First-principles data

rev-vdW-DF2 gives AlB₅N₆ in P6̄2m a mean electron mass of 1.00 electron masses.